Calculated properties

Calculations on an In atom (neighbours O at 2.08, 2.12, 2.14 and 2.20 Å; nearest metal Ga at 3.01 Å; 5.13 Å from the defect) with the most spin in its sphere at an O vacancy holding one H (charge 0; as H on metal; the missing O was bonded to 2 Ga and 2 Zn; nearest metals Zn at 1.7 Å, Zn at 2.0 Å, Ga at 2.2 Å, Ga at 2.4 Å and Zn at 3.4 Å) in amorphous InGaZnO4 with HSE06 on r2SCAN geometries (remark: a learned potential made the glass; this form is never the stable one in HSE06) yield a s-orbital spin population in the atom's PAW sphere of 0.054 electrons, an atomic p spin population (PAW sphere) of 0.068 electrons and an atomic d spin population ρd within the PAW radius of 0.017 electrons.